DFT results

At the r²SCAN level, Ba2P in I4/mmm shows a maximum phonon frequency at Γ (simulation cell) of 217.3 1/cm.
At the PBEsol+SOC level, ZrVNbN3 in P3m1 (on the lattice of ZrTiNbN3) shows a N(E) within ~0.2 eV of EF of 0.633 states/eV per atom.
According to r²SCAN, Al2BP3 in P3m1 (at 1.5 GPa) has a lowest q = 0 optical phonon frequency ν_opt (minus sign if imaginary) of 98.54 1/cm, a mean κ_lat (T = 300 K) of 34.56 W/mK, an in-plane (⊥ c) lattice thermal conductivity at room temperature of 33.80 W/mK, a c-axis lattice thermal conductivity at room temperature of 36.10 W/mK and a directionally averaged lattice thermal conductivity at room temperature without isotope scattering of 34.72 W/mK.
According to LDA, In2Se in P-3m1 (on the lattice of In2Te) has a N(E) within ~0.2 eV of EF of 0.295 states/eV per atom.
At the r²SCAN level, TlRb2Cs2Br5 in C2 shows a computed bandgap energy of 4.27 eV.
At the LDA level, Sc4PSe3 in Pm-3m (+2% biaxial strain in the (111) plane) (remark: doubtful) shows a N(E) within ~0.2 eV of EF of 0.467 states/eV per atom.
At the MACE-MPA-0 (machine-learned potential) level, Au7Cu in Fm-3m shows a compression modulus of 133 GPa.
At the r²SCAN level, EuGe2-type BaSi2 (-1.5% biaxial strain in the (10-10) plane) shows a N(E) within ~0.2 eV of EF of 0.312 states/eV per atom, an avg. Fermi velocity vF of 5.764 10⁵ m/s, an E(ε) − E(0) of 3.745 meV atom⁻¹ and an average in-plane stress (tensile positive) of -1.542 GPa.